Calculated properties

Compound  Symmetry  Method  Result
Co3Fe4  #160  r2SCAN  volume 11 Å³/atom
Mn2As3  C2/m  r2SCAN  elastic constant (C46) -4.7 GPa
C6H6N2O8U  #7  r2SCAN+rVV10  bulk modulus 25 GPa
Sr2ZnPN  P21/m  r2SCAN  elastic constant (C46) 3.7 GPa
AlLaBaO4  #11  r2SCAN  electrons per atom (filled shells, Ba 5p) 5.9; band centre from the valence band top (filled shells, Ba 5p) -10.70 eV; electrons per atom (filled shells, La 5d) 1.2; band centre from the valence band top (filled shells, La 5d) -1.99 eV; electrons per atom (filled shells, La 4f) 0.2; band centre from the valence band top (filled shells, La 4f) -1.22 eV
AmPbF7  #4  r2SCAN  volume 17 Å³/atom
Pr6Mg23C  Fm-3m  r2SCAN  bulk modulus 42 GPa
InLi3Br6  #15  r2SCAN + SOC  r2SCAN gap with the coupling 3.21 eV
CuLaSbO  #129  r2SCAN  permittivity at 633 nm (ε1) 5.8; permittivity at 633 nm (ε2) 1.7
RuK2F8  #12  r2SCAN  nearest neighbours (Ru–F) 1.86 Å; nearest neighbours (F–F) 1.98 Å; nearest neighbours (K–F) 2.60 Å
CaMg3Rh2  P6/mmm  r2SCAN  reflectance (450 nm) 50 %; reflectance (550 nm) 51 %; reflectance (633 nm) 52 %; reflectance (650 nm) 53 %
Ag(NO3)2 (silver dinitrate)  #14  r2SCAN+rVV10  mean electron effective mass 3.20 m_e